Crystal	Symmetry	Functional	E_f [eV atom⁻¹]
Al4Te2SeS	P3m1, no. 156	MACE-MPA-0+D3(BJ) (machine-learned potential)	-0.5